When Tb2O3 (Ia-3) is measured, the work function is 2.1 eV (apparent, from Richardson plot, thermionic emission). an A-type Tb2O3(10-11) slab (8.3 Å thick) was studied in DFT (PBEsol), where its work function φ equals 2.72 eV.
Within hybrid DFT (HSE06), an Au3Ge2(010) slab (P-1) (21.0 Å thick) is found to have a work function φ of 4.50 eV.
Within DFT (PBEsol), an IrCoGe4(101) slab (P4/mmm) (10.0 Å thick) is found to have a work function φ of 4.78 eV.
Within DFT (r2SCAN), an YTi2S4I(101) slab (P4/mmm) (12.4 Å thick) is found to have a work function φ of 4.78 eV.
Within hybrid DFT (HSE06), a Zr3Zn4In2(010) slab (C2/m) (6.6 Å thick) is found to have a work function φ of 4.45 eV.
Within DFT (PBEsol), a sheet of MnAsS4 is found to have a work function φ of 5.52 eV.
Within DFT (PBEsol), the (111) surface of L12 AgCu3 (Pm-3m) (6.4 Å film) is found to have a work function φ of 4.88 eV.
Within DFT (PBEsol), a TiPt(110) slab (P4/mmm) (13.8 Å thick) is found to have a work function φ of 4.38 eV.
Within DFT-LDA, a sheet of HfZr2S3Te3 (P1) (thickness of 2 layers) is found to have a work function φ of 5.35 eV.
Within HSE12, a Cu8Si(100) slab (I4/mmm) (7.5 Å thick) is found to have a work function φ of 4.32 eV.
Within DFT (PBEsol), an ordered Ga0.7Al0.3(100) slab (C2/m) (7.4 Å thick) is found to have a work function φ of 4.19 eV.
A sheet of HfVS2Se2 was studied in DFT (r2SCAN), where its work function φ equals 6.03 eV.
The (110) surface of Pt2Pd2Sn (C2/m) (10.2 Å film) was studied in r2SCAN+SOC, where its work function φ equals 4.85 eV.
The (110) surface of MnNi2Ga3 (P4/mmm) (5.8 Å film) was studied in DFT (r2SCAN), where its work function φ equals 4.64 eV.
Within DFT (PBEsol), the (100) surface of VCo3Ni4 (I4/mmm) (8.6 Å film) (remark: doubtful) is found to have a work function φ of 4.81 eV.
a VRuAg2(101) slab (P4/nmm) (8.6 Å thick) was studied in r2SCAN+SOC, where its work function φ equals 4.31 eV.
Within DFT (PBEsol), a (001) film of CaRuO3 (approximately 8 Å thick, with Se on the outermost O sites) is found to have a work function φ of 4.61 eV.
Within EV93, a Ru3NiAl6(010) slab (Amm2) (8.6 Å thick) is found to have a work function φ of 4.21 eV.
Within HSE12s, an ordered Ba0.8Sr0.2Zn(110) slab (P4/mmm) (8.4 Å thick) is found to have a work function φ of 2.54 eV.
a Sr2Bi2O2Se3(010) slab (C2/m) (6.1 Å thick) was studied in DFT (r2SCAN), where its work function φ equals 3.68 eV.
Within hybrid DFT (HSE06), a (0001) film of NbCo3 (approximately 14 Å thick, with Cu on the outermost Co sites) (remark: doubtful) is found to have a work function φ of 4.82 eV.
Within r2SCAN+rVV10, the (10-11) surface of Ti2In2N (R-3m) (10.8 Å film) is found to have a work function φ of 3.59 eV.
A (001) film of Hf2Pd2Au (about 10 Å thick (on the ordered crystal's own axes), with Ni for the outermost Au) was studied in DFT (PBEsol), where its work function φ equals 4.21 eV.
Within DFT (r2SCAN), the (10-10) surface of CaAg4ZnGa2 (R-3m) (5.1 Å film) is found to have a work function φ of 3.82 eV.
Within HSEsol, a SrAu3Sn3(001) slab (Pmmn) (9.5 Å thick) is found to have a work function φ of 4.45 eV.
The (100) surface of Sc5GeTe5 (C2/m) (12.1 Å film) was studied in r2SCAN+SOC, where its work function φ equals 4.00 eV.
an IrNiCu2(110) slab (P4mm) (9.2 Å thick) was studied in r2SCAN+rVV10, where its work function φ equals 5.10 eV.
Within r2SCAN+SOC, a TiRu5Si4(110) slab (P4/mmm) (6.2 Å thick) is found to have a work function φ of 4.79 eV.
Within hybrid DFT (HSE06), a LaTaSi3(11-20) slab (P63/mmc) (6.2 Å thick) is found to have a work function φ of 4.56 eV.
a HfFeGe(001) slab (P4/nmm) (12.4 Å thick) was studied in DFT-LDA, where its work function φ equals 3.71 eV.
a Zr2N(10-10) slab (P-3m1) (11.3 Å thick) was studied in v2-sregTM, where its work function φ equals 3.24 eV.
a GaAl2PAs2(100) slab (Immm) (5.4 Å thick) was studied in DFT-LDA, where its work function φ equals 4.93 eV.